{"formula": "Mg2GeO4", "sg": "Imma", "xc": "GGA-PBEsol", "mean electron mass [m_e]": 0.32}
{"formula": "In3Al3SbAs5", "sg": "Cm", "xc": "BEEF-vdW", "energy of mixing from In6SbAs5 and Al6SbAs5 in the Cm structure [meV/atom]": 4.418}